First-principles data

InTaO4 (I41md), neutral Ta-on-In antisite (Ta(In)), cell size N_atoms = 24
functional: r²SCAN
remark: doubtful: the moment doesn't fit the electron count, so bands are partly filled on this k-mesh
net spin magnetisation per cell: 1.608 μB
maximum spin magnetic moment on a single atom: 0.725 μB

GaAl5P4As2 (P3m1), Zn-on-Al substitution (Zn(Al)) (site 1 of 5), 5% Zn doping
functional: r²SCAN+D3(BJ)-ATM
remark: doubtful: the moment doesn't fit the electron count, so bands are partly filled on this k-mesh
net spin magnetisation per cell: 0.552 μB
maximum spin magnetic moment on a single atom: 0.056 μB

Tl6SBr4 (P4/mnc), Cd-on-Tl substitution (Cd(Tl)) (site 1 of 2), 1 in every 24 substituted
functional: r²SCAN
net spin magnetisation per cell: 1 μB
maximum spin magnetic moment on a single atom: 0.234 μB

Cu4In3AlO8 (P-3m1), neutral In vacancy (site 2 of 2), 48-atom cell
functional: GGA-PBEsol
net spin magnetisation per cell: 3 μB
maximum spin magnetic moment on a single atom: 0.220 μB

NiO (Fm-3m), Au-on-Ni substitution (Au(Ni)), 6.25% Au doping
functional: v2-sregTM
remark: not the ground state; doubtful: the moment doesn't fit the electron count, so bands are partly filled on this k-mesh
net spin magnetisation per cell: 28.64 μB
maximum spin magnetic moment on a single atom: 1.658 μB

Mg3BN3 (P4/mmm), P-on-B substitution (P(B)), 1 in every 8 substituted
functional: r²SCAN
remark: doubtful
net spin magnetisation per cell: 2 μB

Na2MnSnSe4 (P-4), neutral Cu interstitial (Cu(i)), cell size N_atoms = 32
functional: LDA
remark: doubtful
net spin magnetisation per cell: 0.327 μB
maximum spin magnetic moment on a single atom: 4.591 μB

Cu6ZnO8 (Fm-3m), Mn-on-Zn substitution (Mn(Zn)), 1 in every 4 substituted
functional: LDA+U
remark: doubtful
net spin magnetisation per cell: 5.112 μB

SrBi2O4 (C2/m), Zr-on-Bi substitution (Zr(Bi)) (site 2 of 2), 1 in every 8 substituted
functional: r²SCAN
net spin magnetisation per cell: 1 μB

Cr2Ti2NbN5 (I4mm), neutral Cr vacancy (site 2 of 2), 50-atom cell
functional: r²SCAN
remark: not the ground state; doubtful
net spin magnetisation per cell: 24.57 μB

SrSiO3 (P-1), K substituting for Sr (site 3 of 3), 1 in 6
functional: r²SCAN
net spin magnetisation per cell: 1 μB
maximum spin magnetic moment on a single atom: 0.244 μB

Rb2NiCl5 (I4mm), S-on-Cl substitution (S(Cl)) (site 2 of 2), 1 in every 20 substituted
functional: r²SCAN+rVV10
net spin magnetisation per cell: 5 μB
maximum spin magnetic moment on a single atom: 0.850 μB

Zn3Mo2O9 (P21/m), Pb-on-Mo substitution (Pb(Mo)) (site 2 of 2), 1 in every 4 substituted
functional: r²SCAN
net spin magnetisation per cell: 2 μB
maximum spin magnetic moment on a single atom: 0.845 μB

LiIO3 (P3), neutral I-site vacancy (V(I)), cell size N_atoms = 30
functional: r²SCAN
net spin magnetisation per cell: 1 μB
maximum spin magnetic moment on a single atom: 0.090 μB

InNbO4 (P2/c), Ag-on-In substitution (Ag(In)), 1 in every 4 substituted
functional: MVS
net spin magnetisation per cell: 1.997 μB
maximum spin magnetic moment on a single atom: 0.759 μB

Sc2V2O7 (C2/m), S substituting for O (2-fold site), 14.3% S
functional: OFR2
net spin magnetisation per cell: 2 μB
maximum spin magnetic moment on a single atom: 0.971 μB

AgTl2CrCl6 (C2/m), In-on-Tl substitution (In(Tl)), 1 in every 8 substituted
functional: r²SCAN
net spin magnetisation per cell: 12 μB
maximum spin magnetic moment on a single atom: 2.839 μB

AgGaO2 (Pna21), Cd substituting for Ga, 1 in 8
functional: r²SCAN
remark: doubtful
net spin magnetisation per cell: 1 μB

Cs2MnZnF6 (Fm-3m), In substituting for Zn, 1 in 4
functional: optPBE-vdW
net spin magnetisation per cell: 19 μB
maximum spin magnetic moment on a single atom: 4.554 μB

CaY2Se4 (P2/m), As-on-Se substitution (As(Se)) (4-fold site), 1 in every 16 substituted
functional: r²SCAN+D3(BJ)-ATM
net spin magnetisation per cell: 1 μB
maximum spin magnetic moment on a single atom: 0.504 μB

MgMnAu14 (P4/mmm), neutral O interstitial (O(i)), cell size N_atoms = 32
functional: r²SCAN
remark: doubtful
net spin magnetisation per cell: 9.243 μB

MgCdZn2O4 (I-4), As-on-O substitution (As(O)), 1 in every 16 substituted
functional: SOGGA
remark: doubtful
net spin magnetisation per cell: 0.316 μB
maximum spin magnetic moment on a single atom: 0.093 μB

Sr2ZrTiO6 (C2/m), neutral Sr vacancy, 30-atom cell
functional: r²SCAN
net spin magnetisation per cell: 2 μB
maximum spin magnetic moment on a single atom: 0.224 μB

W2Mo3S2Se8, Bi-on-Mo substitution (Bi(Mo)) (site 3 of 3) in a sheet, 1 in every 6 substituted
functional: SCAN+rVV10
remark: doubtful
net spin magnetisation per cell: 1 μB
maximum spin magnetic moment on a single atom: 0.787 μB